Computed values

| Crystal | Space group | Functional | Result |
|---|---|---|---|
| Rh5Sn2Ge | Pbam | r²SCAN | plasma frequency 2.41 eV; rms Fermi velocity 2.00 ×10⁵ m/s; resistivity times mean free path 18.7 ×10⁻¹⁶ Ω m²; lowest plasma frequency 2.05 eV; highest plasma frequency 2.64 eV; resistivity times mean free path along best axis 16.6 ×10⁻¹⁶ Ω m² |
| Mn2WSi | Fm-3m | r²SCAN | plasma frequency 2.44 eV; rms Fermi velocity 3.28 ×10⁵ m/s; resistivity times mean free path 35.2 ×10⁻¹⁶ Ω m² |
| Ca2Zn3In5 | Ibam | r²SCAN | plasma frequency 4.78 eV; rms Fermi velocity 8.60 ×10⁵ m/s; resistivity times mean free path 19.9 ×10⁻¹⁶ Ω m²; lowest plasma frequency 3.44 eV; highest plasma frequency 5.44 eV; resistivity times mean free path along best axis 16.0 ×10⁻¹⁶ Ω m² |
| Zn2Al2Sn | I4/mmm | r²SCAN | plasma frequency 8.71 eV; rms Fermi velocity 12.1 ×10⁵ m/s; resistivity times mean free path 8.30 ×10⁻¹⁶ Ω m²; lowest plasma frequency 7.59 eV; highest plasma frequency 9.22 eV; resistivity times mean free path along best axis 7.66 ×10⁻¹⁶ Ω m² |
| Mn2BrCl4 | Fdd2 | r2SCAN+U+rVV10 | plasma frequency 0.93 eV; rms Fermi velocity 2.28 ×10⁵ m/s; resistivity times mean free path 136 ×10⁻¹⁶ Ω m²; lowest plasma frequency 0.41 eV; highest plasma frequency 1.46 eV; resistivity times mean free path along best axis 58.5 ×10⁻¹⁶ Ω m² |
| Ti2Mn2RuIrSi2 | P-4m2 | r²SCAN | plasma frequency 2.50 eV; rms Fermi velocity 2.67 ×10⁵ m/s; resistivity times mean free path 22.0 ×10⁻¹⁶ Ω m²; lowest plasma frequency 2.45 eV; highest plasma frequency 2.61 eV; resistivity times mean free path along best axis 19.8 ×10⁻¹⁶ Ω m² |
| BiCu2S3 | Fdd2 | r²SCAN | plasma frequency 1.75 eV; rms Fermi velocity 1.93 ×10⁵ m/s; resistivity times mean free path 34.7 ×10⁻¹⁶ Ω m²; lowest plasma frequency 1.25 eV; highest plasma frequency 2.10 eV; resistivity times mean free path along best axis 26.3 ×10⁻¹⁶ Ω m² |
| Ca2AuZn3 | Fmmm | r²SCAN | plasma frequency 5.17 eV; rms Fermi velocity 7.14 ×10⁵ m/s; resistivity times mean free path 14.4 ×10⁻¹⁶ Ω m²; lowest plasma frequency 4.95 eV; highest plasma frequency 5.44 eV; resistivity times mean free path along best axis 13.1 ×10⁻¹⁶ Ω m² |
| BaAuZn | P6_3/mmc | r²SCAN | plasma frequency 4.83 eV; rms Fermi velocity 6.26 ×10⁵ m/s; resistivity times mean free path 14.5 ×10⁻¹⁶ Ω m²; lowest plasma frequency 4.14 eV; highest plasma frequency 5.14 eV; resistivity times mean free path along best axis 14.1 ×10⁻¹⁶ Ω m² |
| MgNbIrCu | F-43m | r²SCAN | plasma frequency 3.16 eV; rms Fermi velocity 2.05 ×10⁵ m/s; resistivity times mean free path 11.8 ×10⁻¹⁶ Ω m²; spin polarisation of current -12 % |
| ordered Hf0.5Zr0.5In | Cmmm | r²SCAN | plasma frequency 4.94 eV; rms Fermi velocity 6.07 ×10⁵ m/s; resistivity times mean free path 12.8 ×10⁻¹⁶ Ω m²; lowest plasma frequency 4.15 eV; highest plasma frequency 5.33 eV; resistivity times mean free path along best axis 11.3 ×10⁻¹⁶ Ω m² |
| La3Ir2Ge4 | C2/m | r²SCAN | plasma frequency 2.77 eV; rms Fermi velocity 3.48 ×10⁵ m/s; resistivity times mean free path 24.3 ×10⁻¹⁶ Ω m²; lowest plasma frequency 1.92 eV; highest plasma frequency 3.39 eV; resistivity times mean free path along best axis 17.0 ×10⁻¹⁶ Ω m² |
| SrPd4Ag | F-43m | r²SCAN | plasma frequency 4.15 eV; rms Fermi velocity 4.52 ×10⁵ m/s; resistivity times mean free path 13.7 ×10⁻¹⁶ Ω m² |
| Ni3Bi4 | C2/m | r²SCAN | plasma frequency 4.95 eV; rms Fermi velocity 5.90 ×10⁵ m/s; resistivity times mean free path 12.7 ×10⁻¹⁶ Ω m²; lowest plasma frequency 3.82 eV; highest plasma frequency 5.78 eV; resistivity times mean free path along best axis 10.0 ×10⁻¹⁶ Ω m² |
| CrMn2Co | P4/mmm | r²SCAN | plasma frequency 2.00 eV; rms Fermi velocity 3.06 ×10⁵ m/s; resistivity times mean free path 44.7 ×10⁻¹⁶ Ω m²; lowest plasma frequency 1.49 eV; highest plasma frequency 2.21 eV; resistivity times mean free path along best axis 37.7 ×10⁻¹⁶ Ω m² |
| Heusler LiAg2Sn | - | r²SCAN | plasma frequency 7.26 eV; rms Fermi velocity 12.6 ×10⁵ m/s; resistivity times mean free path 12.1 ×10⁻¹⁶ Ω m² |
| ScRu2In | Fm-3m | r²SCAN | plasma frequency 5.03 eV; rms Fermi velocity 3.61 ×10⁵ m/s; resistivity times mean free path 7.61 ×10⁻¹⁶ Ω m²; spin polarisation of current -7 % |
| Mg2BiS | R-3m | r²SCAN | plasma frequency 5.06 eV; rms Fermi velocity 9.93 ×10⁵ m/s; resistivity times mean free path 20.3 ×10⁻¹⁶ Ω m²; lowest plasma frequency 0.49 eV; highest plasma frequency 6.18 eV; resistivity times mean free path along best axis 13.6 ×10⁻¹⁶ Ω m² |
| PdBiSb | Pmn2_1 | r2SCAN+rVV10 | plasma frequency 5.06 eV; rms Fermi velocity 7.69 ×10⁵ m/s; resistivity times mean free path 15.3 ×10⁻¹⁶ Ω m²; lowest plasma frequency 4.72 eV; highest plasma frequency 5.36 eV; resistivity times mean free path along best axis 13.6 ×10⁻¹⁶ Ω m² |
| SrIrSi2 | Cmcm | r²SCAN | plasma frequency 4.84 eV; rms Fermi velocity 6.58 ×10⁵ m/s; resistivity times mean free path 14.4 ×10⁻¹⁶ Ω m²; lowest plasma frequency 3.02 eV; highest plasma frequency 6.32 eV; resistivity times mean free path along best axis 8.27 ×10⁻¹⁶ Ω m² |
| Co2Ni9Zn | P4/mmm | r²SCAN | plasma frequency 5.91 eV; rms Fermi velocity 4.42 ×10⁵ m/s; resistivity times mean free path 8.17 ×10⁻¹⁶ Ω m²; lowest plasma frequency 5.53 eV; highest plasma frequency 6.09 eV; resistivity times mean free path along best axis 7.22 ×10⁻¹⁶ Ω m² |
| Ca2Ir3PtGe4 | P-4m2 | r²SCAN | plasma frequency 3.77 eV; rms Fermi velocity 4.15 ×10⁵ m/s; resistivity times mean free path 16.4 ×10⁻¹⁶ Ω m²; lowest plasma frequency 2.34 eV; highest plasma frequency 4.31 eV; resistivity times mean free path along best axis 13.0 ×10⁻¹⁶ Ω m² |
| Pd4AgGa | Cmmm | r²SCAN | plasma frequency 5.45 eV; rms Fermi velocity 6.93 ×10⁵ m/s; resistivity times mean free path 12.3 ×10⁻¹⁶ Ω m²; lowest plasma frequency 4.67 eV; highest plasma frequency 5.97 eV; resistivity times mean free path along best axis 10.4 ×10⁻¹⁶ Ω m² |
| ZrPtSb | Pnma | r²SCAN | plasma frequency 3.23 eV; rms Fermi velocity 3.42 ×10⁵ m/s; resistivity times mean free path 17.4 ×10⁻¹⁶ Ω m²; lowest plasma frequency 3.16 eV; highest plasma frequency 3.32 eV; resistivity times mean free path along best axis 16.3 ×10⁻¹⁶ Ω m² |
| Sr2PdCu3As4 | P-4m2 | r²SCAN | plasma frequency 4.35 eV; rms Fermi velocity 5.79 ×10⁵ m/s; resistivity times mean free path 17.1 ×10⁻¹⁶ Ω m²; lowest plasma frequency 2.96 eV; highest plasma frequency 4.89 eV; resistivity times mean free path along best axis 14.0 ×10⁻¹⁶ Ω m² |
| URuH5 | Immm | r²SCAN | plasma frequency 2.99 eV; rms Fermi velocity 2.92 ×10⁵ m/s; resistivity times mean free path 21.4 ×10⁻¹⁶ Ω m²; lowest plasma frequency 0.36 eV; highest plasma frequency 4.66 eV; resistivity times mean free path along best axis 11.2 ×10⁻¹⁶ Ω m² |
| SrCo3Si7 | R-3c | r²SCAN | plasma frequency 2.49 eV; rms Fermi velocity 3.67 ×10⁵ m/s; resistivity times mean free path 30.3 ×10⁻¹⁶ Ω m²; lowest plasma frequency 1.90 eV; highest plasma frequency 2.74 eV; resistivity times mean free path along best axis 25.1 ×10⁻¹⁶ Ω m² |
| Zr3CN2 | P-3m1 | r²SCAN | plasma frequency 7.09 eV; rms Fermi velocity 9.02 ×10⁵ m/s; resistivity times mean free path 9.15 ×10⁻¹⁶ Ω m²; lowest plasma frequency 6.98 eV; highest plasma frequency 7.15 eV; resistivity times mean free path along best axis 9.07 ×10⁻¹⁶ Ω m² |
| Y6NiTe2 | P-62m | r2SCAN+rVV10 | plasma frequency 1.74 eV; rms Fermi velocity 2.21 ×10⁵ m/s; resistivity times mean free path 38.7 ×10⁻¹⁶ Ω m²; lowest plasma frequency 0.90 eV; highest plasma frequency 2.73 eV; resistivity times mean free path along best axis 16.7 ×10⁻¹⁶ Ω m² |
| LaBeGe2 | Cmcm | r²SCAN | plasma frequency 4.90 eV; rms Fermi velocity 7.48 ×10⁵ m/s; resistivity times mean free path 17.5 ×10⁻¹⁶ Ω m²; lowest plasma frequency 2.20 eV; highest plasma frequency 6.12 eV; resistivity times mean free path along best axis 11.6 ×10⁻¹⁶ Ω m² |
| Y4CoAg | F-43m | r²SCAN | plasma frequency 1.05 eV; rms Fermi velocity 1.09 ×10⁵ m/s; resistivity times mean free path 55.4 ×10⁻¹⁶ Ω m² |
| TbPdZn | P-62m | r²SCAN | plasma frequency 3.77 eV; rms Fermi velocity 3.88 ×10⁵ m/s; resistivity times mean free path 14.9 ×10⁻¹⁶ Ω m²; lowest plasma frequency 3.21 eV; highest plasma frequency 4.70 eV; resistivity times mean free path along best axis 9.75 ×10⁻¹⁶ Ω m² |